Computed values

crystal  space group  method  formation energy from the elements [eV per atom]
WCrFeAl  F-43m  r²SCAN  0.05
Au8Sn  I4/mmm, No. 139  HSE06  -0.01
InAlPSb  P3m1  PBEsol  -0.18
AuCu2Zn  I-4m2, No. 119  r²SCAN+rVV10  -0.13